{"formula": "the reaction SiHF3* → SiHF2* + F* on Si-terminated C49-TiSi2(021) (axes a < c < b)", "xc": "r2SCAN+rVV10//rev-vdW-DF2", "remark": "not checked against measurements", "reaction energy with each species adsorbed separately [eV]": -0.50}
{"formula": "reaction Al(C2H5)2(EtCp)* → Al(C2H5)(EtCp)* + C2H5* on Al/Ir-terminated IrAl(110)", "xc": "RPBE//rev-vdW-DF2", "remark": "this method puts whole depositions too far uphill", "reaction energy with each species adsorbed separately [eV]": -0.46}
{"formula": "isomerization of cyclic CCHCHCHCH(ads) to CHCHCHCHC(ads) over Al/Ni-terminated NiAl (110)", "xc": "rev-vdW-DF2", "remark": "not checked against measurements", "reaction energy with each species adsorbed separately [eV]": 0.27}
{"formula": "reaction Co(acac)* → Co(CH3C(O)CHC(CH2)O)* + H* on Al/Co-terminated CoAl(110)", "case": "acac: acetylacetonate", "xc": "rev-vdW-DF2", "remark": "this method puts whole depositions too far uphill; the program warned about an electronic state", "reaction energy with each species adsorbed separately [eV]": -0.31}